one P atom on free-standing monolayer h-BN with a four-vacancy pore of one removed N and its three neighbours, its 6 rim atoms exchanged for O was studied in rev-vdW-DF2 on r2SCAN+rVV10 geometries (remark: r2SCAN+rVV10 missed the one such barrier measured; partly strain, at r2SCAN+rVV10's lattice constant), where its relative energy ΔE at the permeation TS (vs. free atom) equals 1.64 eV and its transition-state energy for passing through, relative to an adatom on the pristine sheet equals 1.80 eV.

A Si atom (bonded to 1 O at 1.65 Å and 3 Si at 2.37 to 2.49 Å; 1.3 Å from the defect's centre; 0.4 Å into the Si from the Si/SiO2 interface at the channel's upper face) at an O vacancy (charge 0; 0.1 Å into the amorphous SiO2 from the Si/SiO2 interface at the channel's upper face) in a stack of Hf<sub>0.5</sub>Zr<sub>0.5</sub>O<sub>2</sub>/SiO<sub>2</sub> gate stack on Si(001) was studied in PBEsol ΔSCF on HSE06 geometries (remark: atoms' shifts narrowly missed their lab check; one small model of the interface; the frozen core made Si's shifts 12% too large in test molecules), where its Si 2p chemical shift relative to the same atom in the absence of the defect equals -0.56 eV, its Si 2p chemical shift due to initial-state effects, relative to the same atom in the defect-free system equals -0.15 eV and its final-state relaxation contribution to the Si 2p BE shift vs. the same atom with no defect equals -0.41 eV.

As substituting for Si at the coincidence interface of C54 TiSi2(001) with N-terminated wurtzite AlN(000-1) (most stable site, one solute atom per 0.79 nm², matched at 4:9 surface cells, rotated by 0.1°, AlN strained by 2.5% and 1.9%, with a the shortest axis and c the longest) was studied in r2SCAN (remark: an idealized interface, with no sites tried inside the AlN), where its distance from the As solute to the nearest Ti atom equals 2.41 Å, its distance from the As solute to the nearest Si atom equals 2.62 Å, its QTAIM charge of the As solute equals -1.06 e and its atomic volume of the As solute (Voronoi) equals 15.1 Å³.

Within TASK on r2SCAN geometries, Zn<sub>2</sub>SnO<sub>4</sub> (P<sub>4122</sub>) doped with 1.5×10^21 cm^-3 F on O sites (3.12% substitution) (periodic neutral doping, mixed 3 Zn / 1 Sn neighbour shell, cell fixed at the r2SCAN lattice of the undoped host, site symmetry 1, no SOC) (remark: not checked against measurements; another form is close in energy, and other methods may prefer it) is found to have a shift of the valence band maximum on doping, referenced to the host atomic cores of -0.052 eV, an unfolded spectral weight of the valence band maximum of 93 %, a fraction of the valence band edge state on fluorine of 0.0 %, a doping-induced conduction band edge shift (aligned at the host cores) of -0.157 eV, a CBM spectral weight of 99 % and a F share of the CB edge of 0.8 %.

The etch step (*Ge)(*GeF)2GeF + H2O(g) → (*Ge)(*GeF)2Ge(OH) + HF(g) (H2O replacing F) on Ge(110), with one F on each top Ge atom (1.36 nm² cell) was studied in r2SCAN+rVV10, where its zero-point energy term ΔZPE in the reaction barrier from the adsorbed state equals 0.00 eV, its ΔE<sub>ZPE</sub> of the transition state vs. separated reactants equals 0.10 eV, its ΔE<sub>ZPE</sub> of adsorption into the pre-reaction state equals 0.11 eV and its ZPE contribution to the overall reaction energy (reactants and products both separated) equals -0.01 eV.

A surface Hf atom (bonded to 5 O, and to Cl of the adsorbate; 0.8 Å below the adsorbate-free surface's top heavy atom) beside the adsorbed product of the step TiCl3* → TiCl2* + Cl* (earlier: TiCl4 dissociates at its bond to Cl) on clean m-HfO<sub>2</sub>(-111) (at a coverage of 0.76/nm²) was studied in r2SCAN+rVV10 (remark: the product may have lower forms), where its minimum bond distance r<sub>min</sub>(Hf–O) equals 1.92 Å, its max. Hf-O bond distance equals 2.28 Å and its d(Hf–Cl_ads) equals 2.97 Å.

Within r2SCAN+rVV10, the etch step (*N)SiF3 + FNO(g) → *N(NO) + SiF4(g) (FNO breaking the last Si-N back bond; once the site has reacted with 2 HF) on β-Si3N4(0001) with 6.0 NH2 and 6.0 NH per nm² (1.50 nm² cell) is found to have a length of the new N-N bond in the product of 1.34 Å.

Within harmonic transition-state theory on RPBE//rev-vdW-DF2, the reaction Ir(EtCp)(CO)2* → Ir(EtCp)(CO)* + CO* on Ir(111) precovered with 1.9 (EtCp) per nm² (1.61 nm² cell) (remark: an adsorbate's ring lies on the surface, and has nearly left its metal; may be too fast, as any rise to the separated fragments isn't counted; the reactant is unbound in this method, so this means little) is found to have a log10(k<sub>f</sub>/s⁻¹) at 200 °C of 9.6, a log10(k<sub>f</sub>/s⁻¹) at 300 °C of 10.3 and a log10(k<sub>f</sub>/s⁻¹) at 400 °C of 10.7.

Within PBE0-D3(BJ)//ωB97X-D3(BJ), gaseous BMe2(acac) (name: (acetylacetonato)dimethylborane) (remark: not checked against measurements) is found to have a vertical ionisation energy (VIE) of 8.45 eV, an adiabatic IE of 7.87 eV, a vertical electron affinity of 0.27 eV, an adiabatic EA of 0.63 eV and an anion vertical electron detachment energy (VEDE) of 0.89 eV.

An O atom (bonded to 3 In and 1 Ga; 2.94 Å from the defect) at an O vacancy holding two H (charge 0; as two H on metals; the missing O was bonded to 3 In and 1 Ga; nearest metals Ga at 1.8 Å, In at 2.3 Å, In at 2.4 Å, In at 2.5 Å and In at 3.6 Å) in amorphous phase of In-Ga-Zn-O with 10:1:1 cation stoichiometry was studied in LAK on r2SCAN geometries (remark: such values missed their lab check; a learned potential made the glass; includes a lasting rearrangement of the glass), where its C_Q(¹⁷O) equals -2.45 MHz.

Within DD-RSH-CAM, Ba<sub>Sn</sub> in Zn<sub>2</sub>SnO<sub>4</sub> (zinc orthostannate) (P4<sub>1</sub>22, #91) (remark: a further charge may be stable) is found to have a lowest value of q among the stable charge states of -2 e.

gaseous CrO2H(NMe2) (name: (dimethylamido)hydridodioxochromium) was studied in ωB97M-V without VV10//ωB97X-D3(BJ), where its total dipole moment equals 5.14 D.

The Ti<sub>Si</sub>–P<sub>C</sub> complex in 4H-silicon carbide (4H polytype, charge 0, Cs but nearly C3v symmetry, atom: the defect's P, with 3 Si and 1 Ti as neighbours) was studied in r2SCAN, where its on-site force constant along the stiffest axis (all other atoms fixed) equals 24.1 eV/Å², its second-largest eigenvalue of the single-atom Hessian (all other atoms frozen) equals 23.6 eV/Å² and its lowest eigenvalue of the single-atom Hessian (all other atoms frozen) equals 21.6 eV/Å².

Within HSE06, Al on Si's site next to a vacancy of O in HfSiO4 (I41/amd) (in its lowest form at each charge) (remark: not checked against measurements) is found to have a relaxation volume in charge state 0 of 1.6 Å³.

Within TASK on r2SCAN+rVV10 geometries, a shorted capacitor of tetragonal (P4mm) KNbO3 (001) between Ru-ended RuAl(001) electrodes (16 cation planes thick, ending in NbO2 below and KO above, CsCl-type RuAl strained to fit the film, abrupt single-domain model, polarized away from the top interface) (remark: the same calculation in HSE06 missed its lab check; the electrode is strained by up to 5.8%; sensitive to the k-mesh; carriers spilled into the film in r2SCAN+rVV10, so barriers and fields reflect a pinned band edge, not the interface) is found to have an electron barrier Φ<sub>e</sub> at the interface with negative bound polarization charge of 0.22 eV, an electron Schottky barrier height with polarization pointing toward the interface of -0.38 eV, a p-type Schottky barrier with polarisation pointing away from the interface of 2.22 eV and a depth of the valence-band maximum below the electrode Fermi level (P toward the interface) of 2.82 eV.

Within r2SCAN ΔSCF, a Zn atom (neighbours O at 1.92, 1.96, 2.00 and 2.08 Å; nearest metal Zn at 2.99 Å) in amorphous oxide of Ga and Zn in the atomic ratio 1:5 (pristine structure from quench run 6) (remark: not checked against measurements; a learned potential made the glass) is found to have a core-electron binding energy shift ΔCEBE of Zn 2p from the Zn mean in the defect-free film of -0.16 eV.